We ran PBEsol on C_N[0] (site 1 of 3) in Nb5MoC3N3 [P3m1, No. 156] (48-atom supercell, elemental reference states) and found that its defect formation enthalpy ΔH_f is 1.79 eV.
We ran r2SCAN+D3(BJ) on Zr_Pt[0] (next to 3 Se and 3 Te) in ZrPt2Se4Te2 [P3m1, No. 156] (36-atom supercell, elemental reference states) and found that its defect formation enthalpy ΔH_f is -1.63 eV.